Compound; Space group; Functional; E_form [eV atom⁻¹]
NbTi4C3N2; No. 166; r2SCAN; -1.3
Mo7Zr; No. 123; PBEsol; 0.0
RuZr3O; No. 62; r2SCAN; -1.4
GdCuS2; P21/c; r2SCAN; -1.6